Calculated properties

tetragonal Be$_{4}$UN$_{4}$ in I4/m was studied in r²SCAN, where its density equals 7.20 g/cm³, its energy above competing phases equals 114 meV/atom and its cohesive energy equals 5.63 eV/atom.
hexagonal rubidium lithium molybdate in P6$_{3}$ was studied in PBE, where its density equals 3.15 g/cm³, its energy above competing phases equals 7 meV/atom and its cohesive energy equals 5.21 eV/atom.